DFT results

A neutral As-site vacancy (site 2 of 3) in monoclinic Ga₂Al₄As₃Sb₃ (Pm) (24-atom supercell) was studied in HSE06 (remark: doubtful), where its total spin moment ms of the cell equals 0.000 Bohr magnetons and its maximum local spin moment equals 0.000 Bohr magnetons. the (100) tetragonal Zr₂Ni₂Sn surface (P4₂/mnm) (slab thickness = 3.5 Å) was studied in PBEsol, where its density of states within about 0.2 eV of the Fermi energy equals 1.215 states/eV per atom. Within BEEF-vdW, tetragonal Cu₆TaNbSe₈ (I4̄m2) is found to have a calculated largest eigenvalue gap in the neighborhood of the Fermi level of 1.504 eV and a calculated highest occupied to lowest unoccupied eigenvalue gap of 1.504 eV. Within r2SCAN, orthorhombic Cd₂Hg₄Zn₆Te₃Se₉ (Fmm2) is found to have a me* of 0.06 m_e.